{"formula": "Ta2Ru3Pd3", "sg": "#47", "case": "substitutional indium on the palladium site (next to 2 Pd, 6 Ru and 4 Ta), 1 in 12", "xc": "r2SCAN+SOC", "density of electronic states g(E) within roughly 0.4 eV on either side of the Fermi level [states/eV per atom]": 0.645}
{"formula": "La2Cu2O5", "sg": "#55", "case": "substitutional zirconium on the copper site, 1 in 8", "xc": "DFT-r2SCAN", "density of electronic states g(E) within roughly 0.4 eV on either side of the Fermi level [states/eV per atom]": 0.205}
{"formula": "Ta2NbMo2S10", "sg": "P1", "case": "N substituting for S (site 5 of 10), 1 in 20", "xc": "r2SCAN+D3(BJ)", "a [Å]": 3.270, "b lattice parameter [Å]": 6.351, "c [Å]": 14.15, "doped-site bond distance d_avg, averaged over the 3 nearest neighbours [Å]": 2.023, "relative change in mean atomic volume [%]": -0.401}
{"formula": "ordered SrSi0.25Ge0.75", "sg": "#25", "case": "substitutional gallium on the germanium site (site 1 of 3), 1 in 12", "xc": "DFT-HSE06", "density of electronic states g(E) within roughly 0.4 eV on either side of the Fermi level [states/eV per atom]": 0.249}
{"formula": "HfIrCoAl (110) surface", "sg": "#216", "case": "8.7 Å film", "xc": "HISS", "total magnetic moment per atom [Bohr magnetons per atom]": 0.28}
{"formula": "KNaSn2Cl6", "sg": "R3", "case": "neutral Na-on-Sn antisite (6-fold site), 30-atom cell, from the pure elements", "xc": "PBEsol+D3", "remark": "doubtful: it includes the strain energy of another functional's geometry", "defect formation enthalpy ΔHf [eV]": -1.13}
{"formula": "CuSe2", "sg": "P63/mmc", "xc": "SCAN+rVV10", "density of electronic states g(E) within roughly 0.2 eV on either side of the Fermi level [states/eV per atom]": 0.510}
{"formula": "CrPS3Te", "sg": "C2/m", "xc": "HISS", "computed band gap [eV]": 1.62}
{"formula": "Sc2Zn3Al", "sg": "#194", "xc": "DFT-r2SCAN", "volume [Å^3/atom]": 16.8}
{"formula": "Mg2HfZn3", "case": "(101) thin film, about 12 Å thick ({310} on the underlying cubic axes), with Ca for the outermost Mg", "xc": "DFT-HSE06", "density of electronic states g(E) within roughly 0.2 eV on either side of the Fermi level [states/eV per atom]": 0.433}
{"formula": "HfSnS2Te2", "sg": "#156", "case": "neutral tellurium-on-sulfur antisite (site 1 of 4), 36-atom cell", "xc": "HSE06+D3(BJ)", "density of electronic states g(E) within roughly 0.4 eV on either side of the Fermi level [states/eV per atom]": 0.246}
{"formula": "Ni2Cu", "sg": "#15", "xc": "r2SCAN+rVV10", "density of electronic states g(E) within roughly 0.2 eV on either side of the Fermi level [states/eV per atom]": 1.332, "spin polarization near the Fermi level [%]": -76.34, "highest spin moment of any atom [μ_B]": 0.636}